DFT results

* ordered Hf0.5Ti0.5BeSi (No. 164): DFT (r2SCAN) magnetic moment 0.0 μB per atom